Calculated properties

Compound, System, Method, Remark, Result
AlN(0001) with three NH2 and one NH3 per four surface Al atoms, "reaction N-H* + MoOF4 → N-MoOF3* + HF, simulation cell cross-section 1.00 nm²", HSE06-D3(BJ)//r2SCAN+rVV10, r2SCAN+rVV10 missed its lab check on barriers; an unconfirmed saddle; includes a surface proton's move; other bonds change too; the polar slab has an unscreened field; the saddle may be that of another motion, activation barrier (from the adsorbed state) 0.61 eV
NH adsorbed on β-Si3N4(0001) with 6.0 NH2 and 6.0 NH per nm², "coverage 0.67 per nm², intact", r2SCAN+rVV10, "at best metastable, as a reacted form is lower in r2SCAN+rVV10", net Bader charge on the adsorbate -0.50 e; vacuum level shift on adsorption 0.17 eV; magnitude of the adsorbate's Hirshfeld spin moment 0.00 μB